Task: estimate the HSE06 hybrid DFT result for PdPtCa2 (No. 225) (remark: doubtful: it includes the strain energy of another functional's geometry).
Answer: formation energy -0.84 eV/atom

Q: What does DFT-LDA give for NaLaTe2 (R-3m) (remark: doubtful: it includes the strain energy of another functional's geometry)?
A: The formation energy is -1.34 eV/atom.